According to scalar-relativistic CCSD(T), the isolated neutral Mn–Tl diatomic system (pair energy minus the sum of the isolated-atom energies, lowest state found) (remark: not checked against measurements; lacks spin-orbit coupling, which matters here) has a two-body interaction energy at 1.6 Å separation of 17.34 eV, a two-body interaction energy at 1.8 Å separation of 7.806 eV, a two-body interaction energy at 2 Å separation of 3.519 eV, a two-body interaction energy at 2.2 Å separation of 1.346 eV, a two-body interaction energy at 2.4 Å separation of 0.321 eV and a two-body interaction energy at 2.6 Å separation of -0.135 eV. At the scalar-relativistic MP2 level, the isolated neutral He–Ir diatomic system (pair energy minus the sum of the isolated-atom energies, lowest state found) (remark: not checked against measurements; lacks spin-orbit coupling, which matters here) shows a two-body interaction energy at 1.2 Å separation of 5.135 eV, a two-body interaction energy at 1.3 Å separation of 3.026 eV, a two-body interaction energy at 1.4 Å separation of 2.024 eV, a two-body interaction energy at 1.6 Å separation of 1.315 eV, a two-body interaction energy at 1.8 Å separation of 0.768 eV and a two-body interaction energy at 2 Å separation of 0.504 eV. According to scalar-relativistic PBE0, the isolated neutral B–La diatomic system (pair energy minus the sum of the isolated-atom energies, lowest state found) (remark: not checked against measurements) has a two-body interaction energy at 0.45 Å separation of 804.4 eV, a two-body interaction energy at 0.5 Å separation of 599.9 eV, a two-body interaction energy at 0.6 Å separation of 344.9 eV, a two-body interaction energy at 0.7 Å separation of 209.3 eV, a two-body interaction energy at 0.8 Å separation of 132.8 eV and a two-body interaction energy at 0.9 Å separation of 85.63 eV. According to scalar-relativistic CCSD(T), the isolated neutral Ti–Zn diatomic system (pair energy minus the sum of the isolated-atom energies, lowest state found) (remark: not checked against measurements) has a two-body interaction energy at 0.5 Å separation of 1151.4 eV, a two-body interaction energy at 0.6 Å separation of 605.4 eV, a two-body interaction energy at 0.7 Å separation of 346.3 eV, a two-body interaction energy at 0.8 Å separation of 212.1 eV, a two-body interaction energy at 0.9 Å separation of 135.0 eV and a two-body interaction energy at 1 Å separation of 87.14 eV. At the scalar-relativistic MP2 level, the isolated neutral Y–Pt diatomic system (pair energy minus the sum of the isolated-atom energies, lowest state found) (remark: not checked against measurements; lacks spin-orbit coupling, which matters here) shows a two-body interaction energy at 1.8 Å separation of -1.633 eV and a two-body interaction energy at 2 Å separation of -5.217 eV. At the scalar-relativistic r2SCAN level, the isolated neutral Te–Hg diatomic system (pair energy minus the sum of the isolated-atom energies, lowest state found) (remark: not checked against measurements) shows a two-body interaction energy at 0.9 Å separation of 557.4 eV, a two-body interaction energy at 1 Å separation of 354.3 eV, a two-body interaction energy at 1.1 Å separation of 225.8 eV, a two-body interaction energy at 1.2 Å separation of 144.6 eV, a two-body interaction energy at 1.3 Å separation of 93.24 eV and a two-body interaction energy at 1.4 Å separation of 60.42 eV. According to scalar-relativistic LDA, an isolated pair of neutral Kr and Te atoms (lowest electronic state found, relative to the separate atoms) (remark: not checked against measurements) has a two-body interaction energy at 3.5 Å separation of -0.089 eV and a two-body interaction energy at 3.75 Å separation of -0.078 eV. According to scalar-relativistic ωB97M-V, the isolated neutral Mg–Tl diatomic system (pair energy minus the sum of the isolated-atom energies, lowest state found) (remark: not checked against measurements) has a two-body interaction energy at 0.6 Å separation of 815.1 eV, a two-body interaction energy at 0.7 Å separation of 487.6 eV and a two-body interaction energy at 0.8 Å separation of 307.4 eV. According to scalar-relativistic Hartree-Fock, the isolated neutral Mn–Rh diatomic system (pair energy minus the sum of the isolated-atom energies, lowest state found) (remark: not checked against measurements) has a two-body interaction energy at 2 Å separation of 2.438 eV. According to scalar-relativistic r2SCAN, an isolated pair of neutral Ru atoms (lowest electronic state found, relative to the separate atoms) (remark: not checked against measurements) has a two-body interaction energy at 0.7 Å separation of 929.1 eV, a two-body interaction energy at 0.8 Å separation of 536.7 eV, a two-body interaction energy at 0.9 Å separation of 311.3 eV, a two-body interaction energy at 1 Å separation of 183.7 eV, a two-body interaction energy at 1.1 Å separation of 108.9 eV and a two-body interaction energy at 1.2 Å separation of 63.80 eV. According to scalar-relativistic r2SCAN, the isolated neutral O–As diatomic system (pair energy minus the sum of the isolated-atom energies, lowest state found) (remark: not checked against measurements) has a two-body interaction energy at 0.15 Å separation of 8897.8 eV, a two-body interaction energy at 0.2 Å separation of 5086.4 eV, a two-body interaction energy at 0.25 Å separation of 3240.0 eV, a two-body interaction energy at 0.3 Å separation of 2181.1 eV, a two-body interaction energy at 0.35 Å separation of 1478.3 eV and a two-body interaction energy at 0.4 Å separation of 1027.0 eV. At the scalar-relativistic CCSD(T) level, the isolated neutral Si–Rb diatomic system (pair energy minus the sum of the isolated-atom energies, lowest state found) (remark: not checked against measurements) shows a two-body interaction energy at 1.3 Å separation of 36.48 eV, a two-body interaction energy at 1.4 Å separation of 25.05 eV, a two-body interaction energy at 1.5 Å separation of 17.35 eV, a two-body interaction energy at 1.6 Å separation of 12.15 eV, a two-body interaction energy at 1.8 Å separation of 6.141 eV and a two-body interaction energy at 2 Å separation of 3.146 eV.